| compound | case | functional | remark | result |
|---|---|---|---|---|
| Si-terminated NiSi2(111) slab with one Zn atom substituted for Si in its uppermost atomic plane | - | BEEF-vdW on rescaled rev-vdW-DF2 geometries | the same calculation in rev-vdW-DF2 missed its lab check on pure metals | reaction energy ΔE for host + Zn(s) → Zn-substituted host + Si(s) -0.11 eV; segregation energy relative to the equivalent site 4.6 Å below the surface (negative if this site is favored) 0.17 eV |
| Ga in place of one Ti atom 1.3 Å below the Al-terminated Al3Ti(110) surface | Ga relaxes off the site | BEEF-vdW on rescaled rev-vdW-DF2 geometries | the same calculation in rev-vdW-DF2 missed its lab check on pure metals | substitution energy of Ga for Ti (Ga referenced to gas-phase GaH3 minus 3/2 H2, Ti to solid Ti) 0.34 eV; segregation energy relative to the equivalent site 4.0 Å below the surface (negative if this site is favored) -0.15 eV |
| Al substituting for Ti in amorphous Ti42C17N41 | averaged over the different sites | RPBE on r2SCAN geometries | not checked against measurements; a learned potential made the glass | substitution energy relative to bulk Al and bulk Ti 1.56 eV |
| Pt in place of one Si atom in the top plane of the Si/Ti-terminated C54-TiSi2(131) surface | a < b < c setting | RPBE on rescaled rev-vdW-DF2 geometries | the same calculation in rev-vdW-DF2 missed its lab check on pure metals | reaction energy ΔE for host + Pt(s) → Pt-substituted host + Si(s) -0.16 eV; segregation energy relative to the equivalent site 4.6 Å below the surface (negative if this site is favored) -0.85 eV |
| single C-for-Ni substitution 0.1 Å under the mixed Ni–Si termination of NiSi(010) | off-site relaxation of C, indices for a cell with b < a < c | BEEF-vdW on rescaled rev-vdW-DF2 geometries | the same calculation in rev-vdW-DF2 missed its lab check on pure metals; a host atom moved far off its site | substitutional defect formation energy E_f (μ_C from gas-phase CH4 minus 2 H2, μ_Ni from the ferromagnetic elemental solid) 2.73 eV; segregation energy relative to the equivalent site 5.0 Å below the surface (negative if this site is favored) -1.83 eV |
| I in place of one Si atom 4.2 Å below the Ru/Si-terminated CsCl-type RuSi(110) surface | - | RPBE on rescaled rev-vdW-DF2 geometries | the same calculation in rev-vdW-DF2 missed its lab check on pure metals | E_f(I_Si) vs. HI(g) − 0.5 H2(g) and solid Si 5.66 eV |
| substitutional Ga at a site 0.7 Å below the Ru(10-10) surface | - | RPBE on rescaled rev-vdW-DF2 geometries | the same calculation in rev-vdW-DF2 missed its lab check on pure metals | substitution energy of Ga for Ru (Ga referenced to gas-phase GaH3 minus 3/2 H2, Ru to solid Ru) -2.33 eV; segregation energy relative to the equivalent site 4.6 Å below the surface (negative if this site is favored) -1.16 eV |
| one W atom in Mo(100) (substitutional site, top surface layer) | - | RPBE on rescaled rev-vdW-DF2 geometries | the same calculation in rev-vdW-DF2 missed its lab check on pure metals; a whole plane shifted sideways, so it may depend on the slab's size | reaction energy ΔE for host + W(s) → W-substituted host + Mo(s) 0.40 eV; segregation energy relative to the equivalent site 4.6 Å below the surface (negative if this site is favored) 0.38 eV |
| substitutional N at the Sc site 0.2 Å below the Al/Sc-terminated Al3Sc(111) surface | N does not stay on-site when relaxed | r2SCAN+rVV10 on rescaled rev-vdW-DF2 geometries | the same calculation in rev-vdW-DF2 missed its lab check on pure metals; run without spin, though it may be magnetic; metastable, as a structure with a displaced host atom lies lower | substitution energy of N for Sc (N referenced to gas-phase NH3 minus 3/2 H2, Sc to solid Sc) 2.19 eV; segregation energy relative to the equivalent site 4.9 Å below the surface (negative if this site is favored) -0.37 eV |
| Si-terminated IrSi(011) surface with one Si atom at 1.5 Å depth replaced by Sn | indices refer to a cell with b < a < c | BEEF-vdW on rescaled rev-vdW-DF2 geometries | the same calculation in rev-vdW-DF2 missed its lab check on pure metals; metastable, as the impurity lies lower away from the site | substitutional energy of Sn at the Si site (reference states: crystalline α-Sn and Si) 1.79 eV |
| substitutional Cl at a site 3.7 Å below the Rh(100) surface | - | BEEF-vdW on rescaled rev-vdW-DF2 geometries | the same calculation in rev-vdW-DF2 missed its lab check on pure metals | E_f(Cl_Rh) vs. HCl(g) − 0.5 H2(g) and solid Rh 3.47 eV |
| single C-for-Co substitution 3.8 Å under the mixed Co–Si termination of CoSi2(110) | - | BEEF-vdW on rescaled rev-vdW-DF2 geometries | the same calculation in rev-vdW-DF2 missed its lab check on pure metals | substitutional defect formation energy E_f (μ_C from gas-phase CH4 minus 2 H2, μ_Co from the ferromagnetic elemental solid) 4.26 eV |
| Zn in place of one Si atom in the top plane of the Mo/Si-terminated tetragonal MoSi2(110) surface | - | RPBE on rescaled rev-vdW-DF2 geometries | the same calculation in rev-vdW-DF2 missed its lab check on pure metals | reaction energy ΔE for host + Zn(s) → Zn-substituted host + Si(s) 0.24 eV; segregation energy relative to the equivalent site 4.5 Å below the surface (negative if this site is favored) -0.98 eV |
| Ru substituting for W in amorphous W4N | averaged over the different sites | PBEsol on r2SCAN geometries | not checked against measurements; a learned potential made the glass | substitution energy relative to bulk Ru and bulk W -0.14 eV |
| Al-terminated θ-CuAl2(001) with one Cu atom 1.0 Å below the surface replaced by Zn | - | r2SCAN+rVV10 on rescaled rev-vdW-DF2 geometries | the same calculation in rev-vdW-DF2 missed its lab check on pure metals | reaction energy ΔE for host + Zn(s) → Zn-substituted host + Cu(s) 0.54 eV; segregation energy relative to the equivalent site 3.5 Å below the surface (negative if this site is favored) -0.14 eV |
| one C atom filling a single Mo vacancy 4.1 Å beneath the Si-terminated (110) facet of Mo3Si | C does not stay on-site when relaxed | rev-vdW-DF2 | this method missed its lab check on pure metals | E_sub (C from CH4(g) − 2 H2(g), Mo to Mo(s)) 4.04 eV |